According to r2SCAN+U, Cs2LiCeBr6 in Fm-3m has a shortest Li–Br bond length of 2.74 Å, a shortest Ce–Br bond length of 2.89 Å and a shortest Cs–Br bond length of 3.99 Å.
According to r²SCAN, CaNbO3 in Imma has a shortest Nb–O bond length of 2.03 Å and a shortest Ca–O bond length of 2.37 Å.
According to r2SCAN+rVV10, YCuSnTe3 in No. 63 has a shortest Cu–Te bond length of 2.63 Å, a shortest Y–Te bond length of 3.04 Å and a shortest Sn–Te bond length of 3.19 Å.
According to r2SCAN+U+rVV10, NaV3Cl8 in No. 166 has a shortest V–Cl bond length of 2.44 Å and a shortest Na–Cl bond length of 2.64 Å.
According to r²SCAN, Al2SbO6 in No. 136 has a shortest Al–O bond length of 1.88 Å and a shortest Sb–O bond length of 1.97 Å.
According to r2SCAN+rVV10, KBaScCl6 in No. 163 has a shortest Sc–Cl bond length of 2.49 Å, a shortest Ba–Cl bond length of 3.07 Å and a shortest K–Cl bond length of 3.10 Å.
According to r²SCAN, PtAu3Ga2 in Cmc21 has a shortest Pt–Ga bond length of 2.52 Å and a shortest Au–Ga bond length of 2.57 Å.
According to r²SCAN, LaPtIn3 in No. 107 has a shortest Pt–In bond length of 2.60 Å and a shortest La–In bond length of 3.46 Å.